First-principles data

Q: What does PBE give for Sn2Au (space group Pbca)?
A: The density of states within about 0.4 eV of the Fermi energy is 0.395 states/eV per atom.